Calculations on HfO₂ (space group P4₂/nmc) with DFT (PBE) yield a structural energy difference relative to the P21/c form of 55.44 meV/atom.